First-principles data

At the r2SCAN meta-GGA level, Mg₂GeSe₄ (Pnma, No. 62) (T = 300 K) shows a lattice thermal conductivity κL of an individual 100 nm crystallite along the a axis of 1.3 W/mK, a lattice thermal conductivity along the b axis within a single 100 nm grain of 1.9 W/mK and an intragranular κ_lat along the c axis (grain size 100 nm) of 2.5 W/mK.